Computed values

CoNiBeB [F-43m, cubic]; DFT-r2SCAN; formation energy per atom -0.24 eV per atom
Ca3AuAl3Ge2 [P-62m]; r²SCAN+rVV10; volume per atom 20.4 Å^3/atom
AlTa2O6 [P42/mnm], (110) surface; DFT-r2SCAN; valence band maximum below the vacuum level 4.56 eV
Si3As2H6 [I213, cubic], neutral Si-site vacancy (V_Si), silicon chemical potential at its upper limit; DFT-r2SCAN; E_f 0.57 eV